Computed values

Task: estimate the r2SCAN+rVV10//rev-vdW-DF2 result for Mo((CH3)3CN)2(N(CH3)2)2 adsorbed on Mo(110) precovered with 3.4 C2H5 per nm² (1.75 nm² cell) (remark: the same calculation in rev-vdW-DF2 missed its lab check on clean surfaces; the layer rearranges into a higher form than its reference, and a lower one may exist).
Answer: adsorption energy (negative if bound) -2.85 eV and change in adsorption energy from the clean surface (positive if weaker) 2.43 eV

Task: estimate the RPBE-D3//r2SCAN+rVV10 result for CH2/fluorinated m-HfO2(-111) (18.3 F nm⁻²) (coverage 0.76 per nm², intact) (remark: not checked against measurements; the surface is metastable, as it has a lower form; a bond of the surface opens).
Answer: adsorption energy (negative if bound) -1.84 eV

Q: What does rev-vdW-DF2//r2SCAN+rVV10 give for MeOH adsorbed on fluorinated bixbyite In2O3(111), with 3.4 bridging F per nm² (coverage 0.56 per nm², intact) (remark: not checked against measurements)?
A: The adsorption energy (negative if bound) is -1.15 eV.

Task: estimate the r2SCAN+rVV10 result for OsO4 bound to hydroxylated α-Al2O3(0001), areal density of bridging OH 15.3/nm² (coverage 0.73 per nm², intact) (remark: not checked against measurements).
Answer: adsorption energy (negative if bound) -0.70 eV

Q: What does r2SCAN+rVV10//rev-vdW-DF2 give for the Al(CH3)Cl2 adsorbate on the Al/Rh-terminated RhAl(110) facet (remark: the same calculation in rev-vdW-DF2 missed its lab check; some starts fell apart, so it may be short-lived)?
A: The adsorption energy (negative if bound) is -2.07 eV and the formation energy (against Al(s), CH4(g), HCl(g) and H2(g)) is -3.62 eV.

Task: estimate the HSE06-D3//r2SCAN+rVV10 result for atomic Cl adsorbed on Ge(110), with one H on each top Ge atom (coverage 0.74 per nm²) (remark: not checked against measurements; a bond of the surface opens).
Answer: adsorption energy (negative if bound) -1.61 eV and adsorption energy (against half a free Cl2 molecule) -0.30 eV

Task: estimate the optB88-vdW//rev-vdW-DF2 result for CH3CH(CH3)CH3 adsorbed on Al/Ir-terminated IrAl(110) (remark: the same calculation in rev-vdW-DF2 missed its lab check).
Answer: adsorption energy (negative if bound) -0.55 eV and formation energy (against CH4(g) and H2(g)) 1.35 eV

Q: What does RPBE-D3//r2SCAN+rVV10 give for CH2/a-SiO2 with 4.1 surface OH groups per nm² (coverage 0.69 per nm², intact) (remark: the same calculation in r2SCAN+rVV10 missed its lab check; one small patch, and a learned potential made the glass; the surface is metastable, as it has a lower form; at best metastable, as a reacted form is lower in r2SCAN+rVV10)?
A: The adsorption energy (negative if bound) is -0.17 eV.

Q: What does optB88-vdW//rev-vdW-DF2 give for F adatom on Si-terminated Mo5Si3(110) (remark: the same calculation in rev-vdW-DF2 missed its lab check)?
A: The adsorption energy (negative if bound) is -5.02 eV and the formation energy (against HF(g) and H2(g)) is -1.23 eV.

Q: What does rev-vdW-DF2 give for PF3 adsorbed on the Al-terminated RuAl(100) surface (remark: this method missed its lab check; an adsorbate has partly split; some starts fell apart, so it may be short-lived)?
A: The adsorption energy (negative if bound) is -1.81 eV and the formation energy (against HF(g), PH3(g) and H2(g)) is -3.21 eV.

Task: estimate the RPBE-D3//r2SCAN+rVV10 result for CH4 adsorbed on bare rutile SnO2(110) (coverage 0.78 per nm², intact) (remark: depends on the slab's thickness).
Answer: adsorption energy (negative if bound) -0.25 eV

Task: estimate the HSE06-D3//r2SCAN+rVV10 result for MoOCl4 on the bare p(2×2)-reconstructed Si(100) surface with buckled dimers (coverage 0.85 per nm², intact) (remark: the same calculation in r2SCAN+rVV10 missed its lab check; partly dissociated, with a bond stretched by over 18%; at best metastable, as a reacted form is lower in r2SCAN+rVV10).
Answer: adsorption energy (negative if bound) -5.45 eV

Q: What does RPBE//rev-vdW-DF2 give for Ru(EtCp)(dmpd) adsorbed on Ru(0001) precovered with 1.3 dmpd per nm² (1.59 nm² cell, dmpd: 2,4-dimethylpentadienyl) (remark: the same calculation in rev-vdW-DF2 missed its lab check on clean surfaces)?
A: The adsorption energy (negative if bound) is 0.93 eV.

Q: What does RPBE//rev-vdW-DF2 give for HCN adsorbed on Hf/N-terminated HfN(100) (remark: the same calculation in rev-vdW-DF2 missed its lab check; the program warned about an electronic state)?
A: The adsorption energy (negative if bound) is -1.29 eV and the formation energy (against CH4(g), NH3(g) and H2(g)) is 1.91 eV.

Task: estimate the r2SCAN+rVV10 result for atomic H adsorbed on Si0.5Ge0.5(100)-(2×1), with one Cl on each dimer atom (coverage 0.82 per nm²) (remark: not checked against measurements; one random arrangement of the alloy; a bond of the surface opens).
Answer: adsorption energy (negative if bound) -1.52 eV and adsorption energy (against half a free H2 molecule) 0.81 eV

Q: What does rev-vdW-DF2//r2SCAN+rVV10 give for atomic Cl adsorbed on chlorinated rutile TiO2(110), with 2.6 terminal Cl and 2.6 bridging Cl per nm² (coverage 0.87 per nm²) (remark: not checked against measurements; depends on the slab's thickness; a bond of the surface opens)?
A: The adsorption energy (negative if bound) is -1.35 eV and the adsorption energy (against half a free Cl2 molecule) is 0.06 eV.